First-principles data

## Au3 Ga2 La1 (space group C2/m, no. 12)
DFT (r2SCAN) results
average volume of lanthanum atoms by Bader partitioning: 22.2 Å^3
average volume of gold atoms by Bader partitioning: 23.4 Å^3
average volume of gallium atoms by Bader partitioning: 16.1 Å^3

## C4H6PtS6 (space group P2_1/c, no. 14)
r2SCAN+rVV10 results
sulfur 3p band centre (filled states only, valence band top at zero): -4.18 eV

## Al1 Mn8 W3 (space group P3m1, no. 156)
DFT (r2SCAN) results
ħω_p: 1.47 eV
Fermi-surface rms average of v_F: 1.18 ×10⁵ m/s
product of resistivity and mean free path: 28.6 ×10⁻¹⁶ Ω m²
plasma frequency along the direction where it is lowest: 1.30 eV
ħω_p (max): 1.56 eV
resistivity–mean free path product along the best axis: 25.8 ×10⁻¹⁶ Ω m²

## Cd1 La1 Na1 Te3 (space group Cmcm, no. 63)
r2SCAN+rVV10 results
calculated direct band gap: 1.92 eV
calculated band gap with SOC: 1.70 eV

## Hf1 Mg1 Pt2 (space group Fm-3m, no. 225)
DFT (r2SCAN) results
ħω_p: 7.12 eV
Fermi-surface rms average of v_F: 8.62 ×10⁵ m/s
product of resistivity and mean free path: 8.50 ×10⁻¹⁶ Ω m²

## Ba1 Br2 F2 Pb1 (space group P4mm, no. 99)
DFT (r2SCAN) results
E_hull: 15 meV/atom
cohesive energy (E_coh): 4.18 eV/atom
ρ: 6.29 g cm⁻³
ΔE_f with SOC: -2.574 eV/atom

## HfCoRuIn (space group F-43m)
DFT (r2SCAN) results
magnetic moment per atom: 0.0 Bohr magnetons per atom

## B4 O12 Sr1 V3 (space group P1, no. 1)
r2SCAN+U results
N_v at room temperature: 3.9e+20 cm⁻³
energy offset ΔE to the next same-spin valence band: 0.07 eV
ΔE to VB top of opposite spin: 1.70 eV

## ScZnIn2 (space group Cmcm)
DFT (r2SCAN) results
imaginary dielectric function ε_2 (interband only) at 3 eV: 16
imaginary dielectric function ε_2 (interband only) at 5 eV: 7.3

## C14H20N2NiO8S2 (space group P-1)
r2SCAN+rVV10 shifted to the HSE06 gap results
optical absorption edge at 1 μm⁻¹ (direct transitions only): 4.22 eV
calculated absorption onset energy minus bandgap: 0.30 eV
optical absorption edge at 10 μm⁻¹ (direct transitions only): 4.40 eV
direct contribution to the absorption coefficient at 589 nm: 0.00 per μm
limiting efficiency of a 0.5-micrometre-thick solar cell based on the direct absorption spectrum: 0.0 %

## Cl2 Fe5 O18 Te6 (space group P1, no. 1)
r2SCAN+U+rVV10 results
formation energy: -1.3 eV/atom

## Cd1 Ge2 Nd2 (space group P4/mbm, no. 127)
DFT (r2SCAN) results
DOS(E_F): 0.34 per eV per atom

## B1 Hf2 N1 (space group Cmcm, no. 63)
DFT (r2SCAN) results
unscreened intraband plasma energy: 4.30 eV
minimum unscreened plasma energy over polarizations: 3.77 eV
lowest plasmon frequency: 20.21 eV
LSPR quality factor −ε′/ε″ (λ = 633 nm): 0.29
solar absorptance at zero transmittance: 43 %
VLT (10 nm film): 32 %

## AgIn2Ga5 (space group P21/m)
DFT (r2SCAN) results
worst-axis resistivity scaling figure of merit ρ_0 × λ: 17.8 ×10⁻¹⁶ Ω m²

## Ag3PS3 (space group R3c)
DFT (r2SCAN) results
m_e*: 0.52 m₀

## ScNiIr2 (space group P4/mmm), 193Ir Mössbauer spectrum
DFT (r2SCAN) results
Ir Mössbauer shift δ (w.r.t. Ir metal): 0.99 mm/s

## Au1 Cu4 Mg1 (space group F-43m, no. 216)
DFT (r2SCAN) results
imaginary dielectric function ε_2 (interband only) at 0.5 eV: 105
imaginary dielectric function ε_2 (interband only) at 0.75 eV: 75
imaginary dielectric function ε_2 (interband only) at 1 eV: 30
imaginary dielectric function ε_2 (interband only) at 1.25 eV: 26
imaginary dielectric function ε_2 (interband only) at 1.5 eV: 16
imaginary dielectric function ε_2 (interband only) at 2 eV: 10

## O18 Pu5 Sr5 (space group P-1, no. 2)
r2SCAN+U results
first-neighbor distance r(Pu–O): 1.96 Å
first-neighbor distance r(Sr–O): 2.41 Å

## Ga2 Mg6 Sr1 (space group P4/mmm, no. 123)
DFT (r2SCAN) results
volume per atom: 23 Å³ per atom

## Bi1 K2 Sc1 Te4 (space group P2/m, no. 10)
r2SCAN+rVV10 shifted to the HSE06 gap results
long-wavelength limit of the optical refractive index n_∞: 2.98
high-frequency dielectric constant ε_∞: 8.89
589 nm refractive index: 3.88
long-wavelength birefringence: 0.449
birefringence at 589 nm: 1.206
optical absorption edge at 1 μm⁻¹ (direct transitions only): 2.17 eV

## B6 H6 K2 (space group Fm-3m, no. 225)
DFT (r2SCAN) results
first-neighbor distance r(B–H): 1.20 Å
first-neighbor distance r(K–H): 3.11 Å

## La1 Pt1 Rh2 (space group R-3m, no. 166)
DFT (r2SCAN) results
volume-normalized absorption cross section of a small nanosphere in water (400–700 nm): 13 μm²/μm³
volume-normalized absorption cross section of a small nanosphere in water (700–1350 nm): 3.4 μm²/μm³

## Mg1 N4 Sc1 Zr2 (space group Imma, no. 74)
DFT (r2SCAN) results
average partial charge on magnesium by Bader partitioning: 1.72 e
average partial charge on scandium by Bader partitioning: 1.83 e
average partial charge on zirconium by Bader partitioning: 2.18 e
average partial charge on nitrogen by Bader partitioning: -1.98 e

## Ca1 In1 Ir1 (space group Pnma, no. 62)
DFT (r2SCAN) results
spectral width of the hyperbolic regime: 0.00 eV
mean imaginary dielectric constant ε₂ due to interband transitions at wavelengths of 800 to 2500 nm: 30

## Pb1 S2 Sn1 (space group Pmc2_1, no. 26)
r2SCAN+rVV10 results
electron effective mass along a: 0.19 m₀
b-axis electron effective mass: 0.21 m₀
c-axis electron effective mass: 0.43 m₀

## Rh1 Sc2 Zr1 (space group Imm2, no. 44)
DFT (r2SCAN) results
remark: metallic, and in good metals electrons carry most of the heat
Pugh's ratio B/G: 1.75
v_l: 5.23 km/s
transverse sound velocity: 2.98 km/s
mean sound speed: 3.31 km/s
Debye temperature: 361 K
κ_min: 0.84 W/(m K)

## Ni3 Sn2 Sr1 (space group P6_3/mmc, no. 194)
DFT (r2SCAN) results
volume per atom: 20 Å³ per atom

## C1 Ga1 Sb1 Y4 (space group Cmcm, no. 63)
DFT (r2SCAN) results
optical dielectric constant (real part, 633 nm): 3.4
ε_2 at 633 nm: 14

## rock-salt YbP
DFT (r2SCAN) results
formation energy: -1.4 eV/atom

## TaRh6Zn5 (space group Cmmm)
DFT (r2SCAN) results
Ta 5d orbital occupancy per atom: 3.8
band center ε_5d − E_F of occupied Ta states: -3.60 eV
Rh 4d orbital occupancy per atom: 8.6
band center ε_4d − E_F of occupied Rh states: -2.45 eV
Zn 3d orbital occupancy per atom: 10
band center ε_3d − E_F of occupied Zn states: -6.97 eV

## C2H8Br2N2Zn (space group Ima2, no. 46)
hybrid DFT (HSE06) results
calculated direct band gap: 5.57 eV
calculated band gap with SOC: 5.50 eV

## Ca2 Ge4 In1 Pt3 (space group P-4m2, no. 115)
DFT (r2SCAN) results
average partial charge on calcium by Bader partitioning: 1.45 e
average partial charge on platinum by Bader partitioning: -1.23 e
average partial charge on indium by Bader partitioning: 0.45 e
average partial charge on germanium by Bader partitioning: 0.09 e